DFT results

[LAK with a full core hole on r2SCAN geometries] gallium zinc oxide (amorphous, 5 Ga per 1 Zn), mean spectrum of 8 random O atoms, pristine structure from quench run 5, 1 eV line broadening, absolute energy scale set by the measured peak of ZnO (remark: not checked against measurements; a learned potential made the glass): peak cross-section of the O K-edge absorption (the only peak) = 1.05 Mb
[r2SCAN with half a core hole] low-density a-InGaZnO4 (ρ = 5.24 g/cm³), O atom (neighbours Ga at 1.88 Å (which has 4 O), Zn at 1.95 Å (4 O), In at 2.13 Å (6 O), Zn at 2.16 Å (4 O)), pristine structure from quench run 7, 1 eV line broadening, absolute energy scale set by the measured peak of ZnO (remark: not checked against measurements; a learned potential made the glass): peak cross-section of the O K-edge absorption (the only peak) = 1.40 Mb